Calculated properties

Crystal & System & Theory & Remark & Electromechanical coupling coefficient k_t² [%] \\
\hline
wurtzite AlN doped with 33.3% Lu on the cation sites & (0001) thin film under 0% biaxial strain, one quasirandom Al$_{32}$Lu$_{16}$N$_{48}$ supercell & DFT (PBEsol) & the same calculation in r2SCAN+rVV10 missed its lab check & 17.6 \\
calcium- and silicon-codoped wurtzite AlN, with 8.33% and 8.33% of cation sites occupied, respectively & (0001) thin film under +1% biaxial strain, one quasirandom Al$_{40}$Ca$_{4}$Si$_{4}$N$_{48}$ supercell & r2SCAN+rVV10 & this method missed its lab check & 9.6 \\